crystal & symmetry & case & functional & near-Fermi-level density of states (DOS, window half-width ≈ 0.2 eV) [states/eV per atom] \\
\hline
(110) TaCuZn2 surface & P4mm, No. 99 & 7.9 Å film & HSE06 & 0.368 \\